Computed values

compound, case, method, remark, result
gaseous Se(NMe2)(OH), name: (dimethylamido)(hydroxo)selenium, ωB97M-V//ωB97X-D3(BJ), not checked against measurements, vertical ionization energy 8.67 eV; adiabatic ionization energy 7.76 eV; adiabatic electron affinity 0.21 eV; anion vertical detachment energy 2.00 eV
third transition state in the aqueous oxidation of the Si-Si bond of Si(OH)3-SiH2OH (a cluster model of silicon) by HO2⁻, "3 further explicit waters, etchant at 1 mol/L, multistep oxidation; at this point: Si-O forms, Si-Si breaks, O-O breaks and H transfer", B3LYP-D4/C-PCM, -, Si-Si distance (bond to the leaving group) 2.446 Å; magnitude of the imaginary frequency 391 cm-1
gaseous InO2⁺, "singlet, cation of: indium dioxide", ωB97M-V//ωB97X-D3(BJ), a ground state's spin is unsure; spin-contaminated, electronic energy of the triplet relative to the singlet 0.01 eV
reaction Mo(CH2CHCH2)Cp(CO)2* → Mo(CH2CHCH2)Cp(CO)* + CO* on Mo(110) precovered with 2.9 CH2CHCH2 per nm², in-plane cell area 1.75 nm², harmonic transition-state theory on r2SCAN+rVV10//rev-vdW-DF2, "the same calculation in rev-vdW-DF2 missed its lab check on clean surfaces' barriers; the layer rearranges into a higher form than its reference, and a lower one may exist; the search may have missed a lower arrangement of the layer; only an estimate, as no saddle converged; may be too fast, as any rise to the separated fragments isn't counted", "log10 of the reaction probability per collision from the gas (300 °C, if the layer doesn't block it) 0.0"
"(0001) face of low quartz (SiO2), initially adsorbate-free and closed by Si–O–Si linkages, with HBr adsorbed to an areal density of 7.0 nm⁻²", "removal of one surface atom as H2O(g), surface area of 1.44 nm² per cell", RPBE//r2SCAN+rVV10, "not checked against measurements; a rebuilt layer, which a real surface needn't reach; an upper bound", "removal energy (at the easiest site found, with any ligands taken from the surface) 0.20 eV"
"H2 adsorbed on hydroxylated hexagonal La2O3(0001), with 10.0 OH per nm²", "coverage 0.83 per nm², intact", rev-vdW-DF2//r2SCAN+rVV10, "not checked against measurements; one of several forms of this termination; the surface is metastable, as it has a lower form", adsorption energy (negative if bound) -0.09 eV
V_O defect in the interface region of a-ZrO2 on a-Al2O3, "1.8 Å into the amorphous ZrO2 from interface 1, total charge +1, reaction: H in the O vacancy → the vacancy + H on a nearby anion", DFT-HSE06, one path at one site in one model; an end point may not be fully relaxed; the products have a lower arrangement; not checked against measurements, reverse barrier 0.23 eV
"Me2NNH2 adsorbed on hydroxylated α-Al2O3(0001), with 15.3 bridging OH per nm²", "adsorbed without dissociation, 0.73/nm²", rev-vdW-DF2//r2SCAN+rVV10, not checked against measurements, adsorption energy (negative if bound) -0.84 eV